| crystal | space group | case | method | remark | result |
|---|---|---|---|---|---|
| Ta2Mo3W3 | Pmmn | 2 + 2 superlattice | r2SCAN | - | DOS near EF (about ±0.4 eV) 0.417 states/eV per atom |
| Cr₂CN | P6̄m2, No. 187 | SL with (m, n) = (1, 1) | LDA | - | DOS near EF (about ±0.4 eV) 0.520 states/eV per atom |
| GaAlRh₂ | P3̄m1, No. 164 | SL with (m, n) = (3, 3) | LDA | - | DOS near EF (about ±0.4 eV) 0.415 states/eV per atom |
| Ga₂HgNi₃ | P4/mmm, No. 123 | - | LDA | - | DOS near EF (about ±0.4 eV) 0.490 states/eV per atom |
| TaZrSiGe₃ | Pmm2, No. 25 | SL with (m, n) = (1, 1) | LDA (VWN) | - | DOS near EF (about ±0.4 eV) 0.556 states/eV per atom |
| MoCrP₂ | P3̄m1, No. 164 | SL with (m, n) = (1, 1) | vdW-DF2 | - | DOS near EF (about ±0.4 eV) 0.567 states/eV per atom |
| GaAlZnLaGe | P4mm, No. 99 | SL with (m, n) = (1, 1) | MS1 | - | DOS near EF (about ±0.4 eV) 0.428 states/eV per atom |
| InNiCoMg | F4̄3m, No. 216 | - | PBEsol+SOC | - | DOS near EF (about ±0.4 eV) 0.670 states/eV per atom; largest on-site spin moment 0.258 μ_B; maximum absolute site-resolved orbital moment m_orb 0.025 μ_B |
| SnHgSe | Cmme, No. 67 | - | SCAN | - | DOS near EF (about ±0.4 eV) 0.135 states/eV per atom |
| Cu5Au5Sn2 | P21 | 2 + 2 superlattice | r2SCAN | - | DOS near EF (about ±0.4 eV) 0.272 states/eV per atom |
| Ti2ZnCdMg4 | P4/mmm | 1 + 1 superlattice | HSE06 | not the ground state; doubtful: the cells may be in different spin or electronic states, so their differences needn't come from the stated change | DOS near EF (about ±0.4 eV) 0.322 states/eV per atom |
| NbCuNi | Pma2 | 2 + 2 superlattice | LDA | - | DOS near EF (about ±0.4 eV) 1.308 states/eV per atom |
| Bi₂Au₂CaSr | P3m1, No. 156 | SL with (m, n) = (1, 1) | LAK | - | DOS near EF (about ±0.4 eV) 0.083 states/eV per atom |
| Ni₂IrCoHf₂Si₆ | R3m, No. 160 | SL with (m, n) = (2, 2) | PBEsol | - | DOS near EF (about ±0.4 eV) 0.346 states/eV per atom |
| hcp Sn | - | - | PBEsol | - | DOS near EF (about ±0.4 eV) 0.530 states/eV per atom |
| SnMg₂SrGe | P4/mmm, No. 123 | SL with (m, n) = (2, 2) | PBEsol | - | DOS near EF (about ±0.4 eV) 0.354 states/eV per atom |
| ScBi | P63/mmc | - | WC | - | DOS near EF (about ±0.4 eV) 0.295 states/eV per atom |
| Ni₆SiGe | Fm3̄m, No. 225 | SL with (m, n) = (1, 1) | LDA | - | DOS near EF (about ±0.4 eV) 0.654 states/eV per atom |
| V₂B₃ | Cmcm, No. 63 | - | vdW-DF2 | - | DOS near EF (about ±0.4 eV) 0.405 states/eV per atom |
| CoLa₂Ba | R3m, No. 160 | - | WC | - | DOS near EF (about ±0.4 eV) 1.012 states/eV per atom |
| Zr₂TeSe | Pmc2₁, No. 26 | - | PBEsol | - | DOS near EF (about ±0.4 eV) 0.437 states/eV per atom |
| RhNiY₂ | Pmmn, No. 59 | SL with (m, n) = (2, 2) | r2SCAN | - | DOS near EF (about ±0.4 eV) 0.463 states/eV per atom |
| Ag₂Ca₂SrBa | C2/m, No. 12 | SL with (m, n) = (2, 2) | PBEsol | - | DOS near EF (about ±0.4 eV) 0.897 states/eV per atom |
| rutile NbO₂ | - | - | LDA | - | DOS near EF (about ±0.4 eV) 0.479 states/eV per atom |
| W₃Nb | Immm, No. 71 | - | rev-vdW-DF2 | - | DOS near EF (about ±0.4 eV) 0.427 states/eV per atom |
| GaPt₂V | P6₃/mmc, No. 194 | - | mBEEF | - | DOS near EF (about ±0.4 eV) 0.883 states/eV per atom; degree of spin polarisation around EF 46.51 %; largest on-site spin moment 1.529 μ_B |
| Fe₂NbMg | Fm3̄m, No. 225 | - | mBEEF | - | DOS near EF (about ±0.4 eV) 1.092 states/eV per atom; degree of spin polarisation around EF -42.13 %; largest on-site spin moment 0.378 μ_B |
| Al₄RhPd | P4/nmm, No. 129 | SL with (m, n) = (2, 2) | PBEsol | - | DOS near EF (about ±0.4 eV) 0.421 states/eV per atom |
| Sb₃S₂ | R3̄m, No. 166 | - | SCAN+rVV10 | - | DOS near EF (about ±0.4 eV) 0.513 states/eV per atom |
| ScCdMgN | P2/m, No. 10 | SL with (m, n) = (1, 1) | r2SCAN | - | DOS near EF (about ±0.4 eV) 0.621 states/eV per atom |
| fluorite-type SnO2 | Fm-3m | - | optB88-vdW+U | - | DOS near EF (about ±0.4 eV) 0.223 states/eV per atom |
| L12 Rh₃V | - | - | r2SCAN | - | DOS near EF (about ±0.4 eV) 0.678 states/eV per atom |